compound, symmetry, case, theory, remark, result, measured
In, #64, "(001) facet, thickness t = 12.6 Å", DFT (LDA), doubtful: it includes the strain energy of another functional's geometry, surface energy γ 0.55 J/m^2, In (I4/mmm): mean surface energy 0.63 J/m² (generally measured just below melting point)
ZnNi3TiSiO8, #160, -, rigid-ion Morse (force field), -, transverse elastic wave velocity in the polycrystal 4.067 km/s; elastic Debye temperature θD 626.2 K, -